Crystal  System  Method  Remark  Result
substrate-free film of 10 cation layers cut parallel to (11-20) from a wurtzite-type ZnO crystal (P63mc)  HF coverage of 1 per 29 Å² on each side  one-shot HSE06 on r²SCAN+rVV10 orbitals and geometries  not checked against measurements; sensitive to the arrangement of H  ionisation energy minus that of the adsorbate-free film (taken from the bulk valence band edge, mean of both sides) 0.87 eV
F on O's site in amorphous In-Ga-Zn oxide (In:Ga:Zn = 1:2:1)  Fermi level at the conduction band minimum, against ½F2 and ½O2  HSE06 (relaxed in HSE06)  a learned potential made the glass; not checked against measurements; some of its traps are shallow in r2SCAN, and may ionise in a larger cell  σ of the defect formation energy E^f over all sampled sites for q = -1 0.34 eV